DFT results

amorphous InGaZnO4 quenched at 3 K/ps, Ga atom (with a share of the trapped electrons; neighbours O at 1.86, 1.89 and 2.14 Å; nearest metal Zn at 2.49 Å; 1.63 Å from the defect) at an O vacancy (charge 0; the missing O was bonded to 1 In, 1 Ga and 2 Zn; nearest metals Ga at 1.6 Å, Zn at 1.9 Å, Zn at 2.5 Å, In at 2.5 Å and Ga at 3.5 Å) by LAK on r2SCAN geometries (remark: such values missed their lab check; a learned potential made the glass) => quadrupole coupling C_Q of ⁷¹Ga 27.4 MHz, field-gradient asymmetry η 0.53